{"compound": "trigonal ScIn5S4", "space_group": "#156", "method": "r2SCAN+rVV10", "net magnetic moment μ [μ_B/atom]": 0.00}
{"compound": "monoclinic TiCoZnSb2", "space_group": "#8", "method": "r2SCAN+rVV10", "net magnetic moment μ [μ_B/atom]": 0.00}
{"compound": "hexagonal CoHf2O5", "space_group": "#194", "method": "r2SCAN+U", "net magnetic moment μ [μ_B/atom]": 0.00}
{"compound": "rhombohedral LiFeAlH6", "space_group": "#146", "method": "r²SCAN", "net magnetic moment μ [μ_B/atom]": 0.00}